DFT results

According to PBEsol, SnPb3S4 (Cmmm) (at 6 GPa) has a lattice constant a of 8.065 Å, a lattice constant b of 11.40 Å, a lattice constant c of 4.030 Å, a density of 7.787 g/cm³, a mean distance to the nearest neighbour of 2.830 Å and a shortest distance from S to its first shell of neighbours of 2.810 Å.
According to HSE06, MnCsI3 (P6_3/mmc, No. 194) has a theoretical band gap of 3.99 eV.
According to r2SCAN+rVV10, Hg2AsCl (R3m, No. 160) has a density of states within about 0.2 eV of the Fermi level of 0.154 states/eV per atom.
According to PET-OMat-S (machine-learned potential), HgPb4S4Se (Cm, No. 8) has a shear modulus (Hill average) of 15.80 GPa, a Young's modulus (Hill average) of 38.52 GPa, a Poisson's ratio (Hill average) of 0.219, a longitudinal speed of sound in a polycrystal of 2.475 km/s, a transverse speed of sound in a polycrystal of 1.485 km/s and an elastic Debye temperature of 159.8 K.
According to TPSS, Sb2AlP3 (P-6m2) has a density of states within about 0.2 eV of the Fermi level of 0.309 states/eV per atom.
According to AM05, Na2NbSbO6 (R-3) has a theoretical band gap of 2.21 eV.
According to PBEsol, SiC (Pmm2, No. 25) (+3% biaxial strain in the (100) plane) (remark: doubtful) has an energy relative to the unstrained cell of 24.10 meV/atom.
According to LDA, In2AlSb3 (P3m1) (+2% uniaxial strain along [11-20]) has a volume of 31.7 Å³/atom.